According to r2SCAN, orthorhombic CaAg2Si2(013) (Pmma) has a surface energy of 0.89 J/m².